With PBEsol, we obtain for the band of the umbrella of GeH3 bonded to Ge (one mode per cell) at the reacting site after the step GeH4(g) + Cl* → GeH3* + HCl(g) (at a surface Ge atom next to Si) on Cl-passivated Si(001)-2×1 (2.4 nm² per periodic cell) (remark: not checked against measurements; the product may have lower forms) an infrared intensity (per cell, field normal to the surface) of 53 km/mol. Calculations on the band of the umbrella of CH3 bonded to Si (one mode per cell) at the reacting site after the step O-H* + SiMe2(NMe2)2 → O-SiMe(NMe2)2* + CH4 on α-cristobalite SiO2(101) slab bearing 4.9 single silanols (≡Si-OH) per square nanometer of surface (1.6 nm² per periodic cell) with PBEsol (remark: not checked against measurements; the product may have lower forms; rough, from few k-points) yield an infrared intensity (per cell, summed over both in-plane directions) of 41 km/mol.